DFT results

S-decorated O vacancy near the interface of amorphous SiO₂ on amorphous InGaZnO₄ (interface model 2), at a depth of 6.6 Å in amorphous InGaZnO₄ from interface 1 | HISS (remark: one site in one model; shallow levels aren't counted) | stable charge state q at E_F = E_V (amorphous InGaZnO₄): 2 e | stable charge state with the Fermi level at the conduction band minimum of a-InGaZnO₄: 0.00 e